Computed values

| Compound | Symmetry | System | Method | Remark | Result |
|---|---|---|---|---|---|
| GaAl2Sb3 | P3m1 | neutral Sb vacancy (next to 1 Al and 3 Ga), 24-atom cell | DFT (PBE) | - | average outward breathing displacement of the defect's nearest neighbours -0.167 Å; maximum atomic displacement in the host lattice 0.759 Å |
| W2Ge3 | I4/mmm | neutral Ge vacancy (14-fold site), 25-atom cell | DFT (PBEsol) | - | average outward breathing displacement of the defect's nearest neighbours -0.019 Å; maximum atomic displacement in the host lattice 0.215 Å |
| Y3ScCu4 intermetallic | Im-3m | neutral scandium monovacancy, 32 atoms per supercell | DFT (PBE) | - | average outward breathing displacement of the defect's nearest neighbours 0.269 Å; maximum atomic displacement in the host lattice 0.269 Å |
| YAu4Ag intermetallic | F-43m | neutral silver-on-yttrium antisite, 24 atoms per supercell | DFT (PBEsol) | - | average outward breathing displacement of the defect's nearest neighbours -0.032 Å; maximum atomic displacement in the host lattice 0.352 Å |
| CdZnSi2O6 | R3 | neutral silicon monovacancy (site 2 of 2), 40 atoms per supercell | DFT (PBEsol) | - | average outward breathing displacement of the defect's nearest neighbours 0.204 Å; maximum atomic displacement in the host lattice 0.374 Å |
| CrMo3C2N2 | P-6m2 | neutral carbon monovacancy, 32 atoms per supercell | DFT (PBEsol) | - | average outward breathing displacement of the defect's nearest neighbours 0.040 Å; maximum atomic displacement in the host lattice 0.068 Å |
| InAlCTe | R3m | neutral indium monovacancy, 28 atoms per supercell | DFT (PBEsol) | doubtful: the result may have an error that comes from the set-up or the analysis | average outward breathing displacement of the defect's nearest neighbours 0.105 Å |
| hafnium zirconium vanadium nitride Hf2Zr3VN6 | C2 | neutral zirconium monovacancy (site 1 of 3), 36 atoms per supercell | DFT (PBEsol) | - | average outward breathing displacement of the defect's nearest neighbours 0.051 Å; maximum atomic displacement in the host lattice 0.140 Å |
| indium aluminum oxide InAlO3 | P6_3/mmc | neutral indium monovacancy, 30 atoms per supercell | DFT (PBEsol) | - | average outward breathing displacement of the defect's nearest neighbours 0.229 Å; maximum atomic displacement in the host lattice 0.231 Å |
| NbWMo intermetallic | P3m1 | neutral niobium-on-tungsten antisite, 27 atoms per supercell | DFT (PBEsol) | - | average outward breathing displacement of the defect's nearest neighbours 0.016 Å; maximum atomic displacement in the host lattice 0.019 Å |
| wurtzite magnesium sulfide | - | neutral magnesium monovacancy, 36 atoms per supercell | r2SCAN meta-GGA | - | average outward breathing displacement of the defect's nearest neighbours 0.062 Å; maximum atomic displacement in the host lattice 0.089 Å |
| SnGe6Si | P3m1 | neutral germanium-on-tin antisite, 32 atoms per supercell | DFT-LDA | - | average outward breathing displacement of the defect's nearest neighbours -0.112 Å; maximum atomic displacement in the host lattice 0.138 Å |
| GeSi3 | P-4m2 | neutral silicon monovacancy (next to 4 Si), 64 atoms per supercell | DFT (PBEsol) | - | average outward breathing displacement of the defect's nearest neighbours -0.370 Å; maximum atomic displacement in the host lattice 0.392 Å |
| BaTiO3 | Amm2 | neutral Ba vacancy, under -2.4% of biaxial strain in the (001) plane, 30-atom cell | DFT (PBEsol) | - | average outward breathing displacement of the defect's nearest neighbours 0.031 Å; maximum atomic displacement in the host lattice 0.101 Å |
| magnesium zinc oxide MgZn3O4 | P3m1 | neutral zinc monovacancy (site 3 of 3), 32 atoms per supercell | DFT (PBEsol) | - | average outward breathing displacement of the defect's nearest neighbours 0.158 Å; maximum atomic displacement in the host lattice 0.187 Å |
| O3-type sodium cobalt oxide | - | neutral cobalt monovacancy, 28 atoms per supercell | DFT (PBEsol) | - | average outward breathing displacement of the defect's nearest neighbours 0.213 Å; maximum atomic displacement in the host lattice 0.228 Å |
| indium aluminum nitride InAlN2 | Cm | neutral indium monovacancy, 32-atom supercell, +1% in-plane biaxial strain, (10-10)-oriented in the ordered crystal's frame | DFT (PBEsol) | - | average outward breathing displacement of the defect's nearest neighbours 0.064 Å; maximum atomic displacement in the host lattice 0.268 Å |
| Si3Ge2Sn | P3m1 | neutral Sn vacancy, under +1% of biaxial strain in the (0001) plane (on the ordered crystal's own axes), 24-atom cell | DFT (PBEsol) | - | average outward breathing displacement of the defect's nearest neighbours -0.786 Å; maximum atomic displacement in the host lattice 2.718 Å |
| rutile-type iridium oxide | - | neutral oxygen monovacancy, 24 atoms per supercell | DFT (PBE) | - | average outward breathing displacement of the defect's nearest neighbours -0.128 Å; maximum atomic displacement in the host lattice 0.201 Å |
| cadmium mercury telluride CdHgTe2 | P1 | neutral mercury monovacancy (2-fold site), 24 atoms per supercell | DFT (PBE) | - | average outward breathing displacement of the defect's nearest neighbours 0.542 Å; maximum atomic displacement in the host lattice 1.031 Å |
| In3GaP2As2 | Amm2 | neutral arsenic monovacancy (next to 4 In), 32 atoms per supercell | DFT (PBEsol) | - | average outward breathing displacement of the defect's nearest neighbours -0.379 Å; maximum atomic displacement in the host lattice 0.416 Å |
| gallium aluminum arsenide Ga4Al3As7 | R3m | neutral arsenic monovacancy (site 6 of 7), 56 atoms per supercell | r2SCAN meta-GGA | - | average outward breathing displacement of the defect's nearest neighbours -0.206 Å; maximum atomic displacement in the host lattice 0.455 Å |
| Ga2Al2P3As | Pm | neutral arsenic monovacancy (next to 4 Ga), 32 atoms per supercell | DFT (PBEsol) | - | average outward breathing displacement of the defect's nearest neighbours -0.153 Å; maximum atomic displacement in the host lattice 0.366 Å |
| HfTi2VO8 | P2/m | neutral O vacancy (next to 2 Ti and 1 V), 24-atom cell | DFT (PBEsol) | - | average outward breathing displacement of the defect's nearest neighbours 0.212 Å; maximum atomic displacement in the host lattice 0.239 Å |
| silica | C2 | neutral oxygen monovacancy (site 5 of 5), 24 atoms per supercell | DFT (PBE) | - | average outward breathing displacement of the defect's nearest neighbours -0.188 Å; maximum atomic displacement in the host lattice 0.286 Å |
| WMoC2 | Pmm2 | neutral Mo vacancy, 32-atom cell | DFT (PBEsol) | - | average outward breathing displacement of the defect's nearest neighbours 0.101 Å; maximum atomic displacement in the host lattice 0.106 Å |
| In4PAs3 | Amm2 | neutral indium monovacancy (next to 4 As), 32 atoms per supercell | DFT (PBEsol) | - | average outward breathing displacement of the defect's nearest neighbours -0.411 Å; maximum atomic displacement in the host lattice 0.423 Å |
| Li5SbO5 | C2/m | neutral lithium monovacancy (site 1 of 3), 44 atoms per supercell | DFT (PBEsol) | - | average outward breathing displacement of the defect's nearest neighbours 0.119 Å; maximum atomic displacement in the host lattice 0.259 Å |
| TiTaNi4 intermetallic | F-43m | neutral titanium monovacancy, 24 atoms per supercell | DFT (PBE) | - | average outward breathing displacement of the defect's nearest neighbours -0.051 Å; maximum atomic displacement in the host lattice 0.325 Å |
| tantalum molybdenum sulfide TaMoS4 | P-6m2 | neutral molybdenum monovacancy, 24 atoms per supercell | PBE+D3(BJ) | - | average outward breathing displacement of the defect's nearest neighbours 0.040 Å; maximum atomic displacement in the host lattice 0.058 Å |
| Ga2SiO5 | Pnma | neutral oxygen monovacancy (site 2 of 4), 32 atoms per supercell | DFT (PBE) | - | average outward breathing displacement of the defect's nearest neighbours -0.348 Å; maximum atomic displacement in the host lattice 0.507 Å |
| andalusite (Al2SiO5) | - | neutral aluminum monovacancy (6-fold site), 32 atoms per supercell | DFT (PBE) | - | average outward breathing displacement of the defect's nearest neighbours 0.250 Å; maximum atomic displacement in the host lattice 0.389 Å |